{"formula": "Sr4RuFe3O12", "sg": "P4/mmm, #123", "case": "neutral iron-site vacancy (VFe) (site 1 of 3), supercell of 40 atoms", "xc": "DFT-HSE06", "remark": "doubtful: the cells may be in different spin or electronic states, so their differences needn't come from the stated change", "density of states within about 0.4 eV of the Fermi level [states/eV per atom]": 0.141, "spin polarisation near the Fermi level [%]": 50.27, "net spin moment of the cell [μB]": 24}
{"formula": "NaTl2AlF6", "sg": "Fm-3m, #225", "case": "zinc-for-thallium substitution (ZnTl), substitution level 1/8", "xc": "DFT-PBEsol", "substitution energy [eV]": 2.23}